First-principles data

r2SCAN+rVV10 predicts that HNMe2 adsorbed on hydroxylated α-Al2O3(0001), with 5.1 terminal OH and 5.1 bridging OH per nm² (coverage 0.73 per nm², intact) (remark: at best metastable, as a reacted form is lower in r2SCAN+rVV10; a bond of the surface opens) has a d_min(N_ads-Al_surf) of 2.04 angstrom, a largest adsorption-induced change in C-N bond length of 0.034 angstrom, a largest adsorption-induced change in C-H bond length of -0.013 angstrom and a largest adsorption-induced change in N-H bond length of 0.010 angstrom.